Simulation summary

1. Ba2RaAl3Si3H3 [R3]: SCAN0 (remark: doubtful: it includes the strain energy of another functional's geometry) energy of mixing from RaAlSiH and BaAlSiH in the P3m1 structure 1.840 meV/atom